{"compound": "trigonal Hf3 S5 Se5 Sn2", "space_group": "P3m1, #156", "system": "In at the Sn position (InSn) (site 2 of 2), on 1 of 6 sublattice sites", "method": "DFT (PBEsol)", "remark": "doubtful: the moment doesn't fit the electron count, so bands are partly filled on this k-mesh", "theoretical energy gap between occupied and unoccupied states [eV]": 0.000}
{"compound": "chalcopyrite ZnSiP2", "system": "Mg at the Zn position (MgZn), on 1 of 8 sublattice sites", "method": "DD-RSH-CAM", "theoretical energy gap between occupied and unoccupied states [eV]": 1.965}
{"compound": "Hf5 Se6 Te4", "system": "two-dimensional structure", "method": "DFT (PBEsol)", "theoretical energy gap between occupied and unoccupied states [eV]": 0.000}
{"compound": "V5S8", "space_group": "C2/m", "system": "Rh substituting for S (site 1 of 3), 1 in 16", "method": "r2SCAN meta-GGA", "remark": "doubtful", "theoretical energy gap between occupied and unoccupied states [eV]": 0.057}